r2SCAN+rVV10 gives NO/α-cristobalite SiO₂(101), surface groups: 2.4 OSiMe3 nm⁻² + 2.4 OH nm⁻² (coverage 0.61 per nm², reacted: CH3NO (with CH3 from the surface, on Si)) (remark: not checked against measurements; one of several forms of this termination; other products may be lower) a reactive adsorption energy from the gas (negative if exothermic) of -1.17 eV.
r2SCAN+rVV10 gives SiBr₄/TiN(100), clean surface (coverage 0.86 per nm², reacted: split into SiBr3 (on Ti) and Br (on Ti), 1 Br-Si bond opened) (remark: this method missed its lab check; other products may be lower) a reactive adsorption energy from the gas (negative if exothermic) of -3.15 eV.
HSE06-D3//r2SCAN+rVV10 predicts that Hf(NEtMe)4 adsorbed on amorphous HfO2 with 6.7 OH per nm² (coverage 0.42 per nm², reacted: HfC12H33N4 (with H from the surface, on O)) (remark: not checked against measurements; one small patch, and a learned potential made the glass; other products may be lower) has a reactive adsorption energy from the gas (negative if exothermic) of -2.54 eV.
RPBE-D3//r2SCAN+rVV10 gives Al(CH3)3 on a clean Cu₂O(111) slab (coverage 0.81 per nm², reacted: split into AlCH3 (on O), CH3 (on O) and CuCH3O (with CuO from the surface, unbound), 2 Al-C bonds opened) (remark: not checked against measurements; counts from the monomer, though the vapour can be largely dimers; other products may be lower) a reactive adsorption energy from the gas (negative if exothermic) of -4.67 eV.